DFT results

[DFT (r2SCAN)] Li2GeMoO6 in R-3: lattice constant a = 5.009 Å, lattice constant c = 13.08 Å, density = 4.881 g/cm³, mean distance to the nearest neighbour = 1.904 Å
[DFT-PBEsol] SrLa2SnO6 in P21/c, at 1.5 GPa: lattice constant a = 9.043 Å, lattice constant b = 5.633 Å, lattice constant c = 5.978 Å, density = 6.328 g/cm³, mean distance to the nearest neighbour = 2.167 Å, shortest distance from La to its first shell of neighbours = 2.240 Å